Computed values

| Formula | Case | Method | Remark | Result |
|---|---|---|---|---|
| reaction in which peroxyacetic acid oxidizes the Ge–Si bond of Ge(OSiH3)3-SiH3, a molecular model of SiGe underneath its native oxide, in water | stepwise oxidative pathway, 1 M etchant, 3 added explicit waters | ωB97M-V/SMD//B3LYP-D4 | this method missed its lab check; no saddle was found, so a constrained structure stands in for it | electronic energy of the first transition state relative to the separated reactants (Si-O forms) -22.7 kJ/mol |
| breaking of the Si-N bond by F⁻(aq) in silicon nitride modeled as the cluster SiF3-N(SiH3)2 | associative attack at 1 molar etchant, with 3 more water molecules included explicitly | ωB97M-V/SMD//B3LYP-D4 | this method missed its lab check; no saddle was found, so a constrained structure stands in for it | electronic energy of the first transition state relative to the separated reactants (Si-F forms) -29.4 kJ/mol |
| breaking of the Ge-Si bond in a cluster model of SiGe, GeH(GeH3)2-SiH3, on reaction with F⁻ in the aqueous phase | reactants plus 3 explicit H2O, etchant conc. 1 M, direct non-adduct route | ωB97M-V/SMD//B3LYP-D4 | this method missed its lab check; no saddle was found, so a constrained structure stands in for it | electronic energy of the first transition state relative to the separated reactants (Ge-F forms and Ge-Si breaks) 115.7 kJ/mol; electronic energy of the second transition state relative to the separated reactants (Ge-O forms) 113.7 kJ/mol |
| Si–O scission in SiF3-OH by H3PO4(aq) | associative attack at 1 molar etchant, with 3 more water molecules included explicitly | ωB97M-V/SMD//B3LYP-D4 | this method missed its lab check; the vibrations don't confirm a saddle | electronic energy of the first transition state relative to the separated reactants (Si-O forms) -38.1 kJ/mol |
| breaking of the Si-N bond by F⁻(aq) in silicon nitride modeled as the cluster SiF3-NH2 | associative attack at 1 molar etchant, with 3 more water molecules included explicitly | ωB97M-V/SMD//B3LYP-D4 | this method missed its lab check; no saddle was found, so a constrained structure stands in for it | electronic energy of the first transition state relative to the separated reactants (Si-F forms) -27.7 kJ/mol |
| acid hydrolysis of the Si–Br bond in Si(SiH3)3–Br (a cluster model of halogen-etched silicon) by H3O⁺ in aqueous solution | associative attack at 1 molar etchant, with 3 more water molecules included explicitly | ωB97M-V/SMD//B3LYP-D4 | this method missed its lab check; no saddle was found, so a constrained structure stands in for it; probably too high, as the hydronium must stay beside the bond | electronic energy of the first transition state relative to the separated reactants (Si-O forms) -3.7 kJ/mol; electronic energy of the second transition state relative to the separated reactants (Si-Br breaks and H transfer) 29.0 kJ/mol |
| the aqueous cleavage of the Si-O bond of SiF3-OSi(CH3)3 (a cluster model of a silylated oxide or low-k film) by HF2⁻ | 3 further explicit waters, etchant at 1 mol/L, associative path | ωB97M-V/SMD//B3LYP-D4 | this method missed its lab check; no saddle was found, so a constrained structure stands in for it | electronic energy of the first transition state relative to the separated reactants (Si-F forms) -31.0 kJ/mol |
| wet-etch step in which HCl in water breaks the Ga-N bond of the GaN cluster model Ga(OH)2(H2O)-NHGa(OH)2(H2O) | 1 M pre-complexed etchant, +3 explicit H2O, new metal-ligand bond forms first | ωB97M-V/SMD//B3LYP-D4 | this method missed its lab check; no saddle was found, so a constrained structure stands in for it; includes the metal's uptake of water; the metal may hold too few waters; forms with a further bridge, which can be much lower, were left out | electronic energy of the first transition state relative to the separated reactants (Ga-Cl forms) -87.1 kJ/mol |
| aqueous oxidation of the Si-H bond of Si(NH2)3-H (a cluster model of hydrogen-rich nitride or polysilazane) by peracetic acid | stepwise oxidative pathway, 1 M etchant, 3 added explicit waters | ωB97M-V/SMD//B3LYP-D4 | this method missed its lab check; the vibrations don't confirm a saddle | electronic energy of the first transition state relative to the separated reactants (Si-O forms) -34.7 kJ/mol |
| the aqueous cleavage of the Ge-H bond of GeH(SiH3)(OH)-H (a cluster model of SiGe) by F⁻ | 3 further explicit waters, etchant at 1 mol/L, associative path | ωB97M-V/SMD//B3LYP-D4 | this method missed its lab check; no saddle was found, so a constrained structure stands in for it | electronic energy of the first transition state relative to the separated reactants (Ge-F forms) -1.7 kJ/mol; electronic energy of the second transition state relative to the separated reactants (Ge-H breaks) 91.9 kJ/mol |
| aqueous cleavage of the Ge-O bond of GeH(GeH3)2-OH (a cluster model of germanium) by HF with H3O⁺ | 3 additional explicit water molecules, 1 M preassociated etchant, associative pathway | ωB97M-V/SMD//B3LYP-D4 | this method missed its lab check; a structure keeps a stray imaginary mode | electronic energy of the first transition state relative to the separated reactants (Ge-F forms and H transfer) -47.2 kJ/mol |
| aqueous reaction in which the HO2⁻ anion oxidizes the germanium–silicon bond of the SiGe model cluster Ge(SiH3)F2-SiH3 | stepwise oxidative pathway, 1 M etchant, 3 added explicit waters | ωB97M-V/SMD//B3LYP-D4 | this method missed its lab check; no saddle was found, so a constrained structure stands in for it | electronic energy of the first transition state relative to the separated reactants (Ge-O forms) -43.2 kJ/mol |
| aqueous Ge–Ge hydrolysis of the germanium model cluster GeH(GeH3)2–GeH3 | extra explicit H2O: 3, medium: pure water, mechanism: direct with no adduct | ωB97M-V/SMD//B3LYP-D4 | this method missed its lab check; no saddle was found, so a constrained structure stands in for it | electronic energy of the first transition state relative to the separated reactants (Ge-O forms, Ge-Ge breaks and H transfer) 142.5 kJ/mol |
| the aqueous cleavage of the Si-O bond of SiF3-OSi(NH2)3 (a cluster model of silicon oxynitride) by HF2⁻ | 3 further explicit waters, etchant at 1 mol/L, associative path | ωB97M-V/SMD//B3LYP-D4 | this method missed its lab check; no saddle was found, so a constrained structure stands in for it | electronic energy of the first transition state relative to the separated reactants (Si-O forms and H transfer) -42.2 kJ/mol |
| breaking of the Si-O bond in a cluster model of SiO2, SiF3-OSi(OH)2F, on reaction with F⁻ in the aqueous phase | associative attack at 1 molar etchant, with 3 more water molecules included explicitly | ωB97M-V/SMD//B3LYP-D4 | this method missed its lab check; no saddle was found, so a constrained structure stands in for it | electronic energy of the first transition state relative to the separated reactants (Si-F forms) -67.7 kJ/mol |
| the aqueous cleavage of the Si-H bond of Si(GeH3)2F-H (a cluster model of SiGe) by F⁻ | 3 further explicit waters, etchant at 1 mol/L, associative path | ωB97M-V/SMD//B3LYP-D4 | this method missed its lab check; no saddle was found, so a constrained structure stands in for it | electronic energy of the first transition state relative to the separated reactants (Si-F forms) -28.8 kJ/mol |
| the aqueous oxidation of the Si-Si bond of SiH(SiH3)F-SiH3 (a cluster model of silicon) by HO2⁻ | 3 further explicit waters, etchant at 1 mol/L, multistep oxidation | ωB97M-V/SMD//B3LYP-D4 | this method missed its lab check; no saddle was found, so a constrained structure stands in for it | electronic energy of the first transition state relative to the separated reactants (Si-O forms) -33.8 kJ/mol |
| Ge-Ge bond cleavage by HF in the germanium cluster model Ge(GeH3)F2-GeH3 in water | reactants plus 3 explicit H2O, etchant conc. 1 M, direct non-adduct route | ωB97M-V/SMD//B3LYP-D4 | this method missed its lab check; the vibrations don't confirm a saddle | electronic energy of the first transition state relative to the separated reactants (Ge-F forms, Ge-Ge breaks and 2 H transfers) 100.3 kJ/mol |
| H3PO4-induced Ge–O bond rupture in the germanium model cluster Ge(GeH3)3–OH in aqueous media | associative attack at 1 molar etchant, with 3 more water molecules included explicitly | ωB97M-V/SMD//B3LYP-D4 | this method missed its lab check; no saddle was found, so a constrained structure stands in for it | electronic energy of the first transition state relative to the separated reactants (Ge-O forms) -15.4 kJ/mol |
| aqueous-phase scission of the germanium–silicon bond in GeHF2-SiH3 (a molecular model for SiGe) by the OH⁻ ion | associative attack at 1 molar etchant, with 3 more water molecules included explicitly | ωB97M-V/SMD//B3LYP-D4 | this method missed its lab check; no saddle was found, so a constrained structure stands in for it | electronic energy of the first transition state relative to the separated reactants (Ge-O forms) -26.2 kJ/mol; electronic energy of the second transition state relative to the separated reactants (Ge-Si breaks) 21.8 kJ/mol |
| the aqueous oxidation of the Ga-P bond of Ga(OH)2(H2O)-PH2 (a cluster model of GaP) by H2O2 with H3O⁺ | 3 further explicit waters, etchant at 1 mol/L, its parts already together, multistep oxidation | ωB97M-V/SMD//B3LYP-D4 | this method missed its lab check; probably too high, as this functional overestimates saddles with a long O-O bond; includes the metal's uptake of water; the metal may hold too few waters | electronic energy of the first transition state relative to the separated reactants (P-O forms, O-O breaks and 2 H transfers) 19.0 kJ/mol |
| the aqueous cleavage of the Ge-Ge bond of Ge(GeH3)3-GeH3 (a cluster model of germanium) by water | 3 further explicit waters, in pure water, direct path with no adduct | ωB97M-V/SMD//B3LYP-D4 | this method missed its lab check; no saddle was found, so a constrained structure stands in for it | electronic energy of the first transition state relative to the separated reactants (Ge-O forms, Ge-Ge breaks and H transfer) 148.3 kJ/mol |
| H3O⁺-assisted Ge–O cleavage by aqueous HF in GeF3-OSiH3 (a cluster model of oxidized SiGe) | 3 additional explicit water molecules, 1 M preassociated etchant, associative pathway | ωB97M-V/SMD//B3LYP-D4 | this method missed its lab check; no saddle was found, so a constrained structure stands in for it | electronic energy of the first transition state relative to the separated reactants (Ge-F forms and H transfer) -31.3 kJ/mol |
| wet-etch step in which H2SO4 in water breaks the Si-O bond of the SiO2 cluster model SiF3-OSi(OH)3 | 3 additional explicit water molecules, 1 M preassociated etchant, associative pathway | ωB97M-V/SMD//B3LYP-D4 | this method missed its lab check; no saddle was found, so a constrained structure stands in for it | electronic energy of the first transition state relative to the separated reactants (Si-O forms) -35.4 kJ/mol |